First-principles data

| formula | symmetry | case | theory | result |
|---|---|---|---|---|
| (100)-oriented Ca4BiTe2Br surface | I4/mmm | 15.7 Å film | hybrid DFT (HSE06) | E_vac − E_CBM 2.5 eV |
| Y3Au2Ga | P4/mmm | - | DFT (PBEsol) | B_0 87 GPa |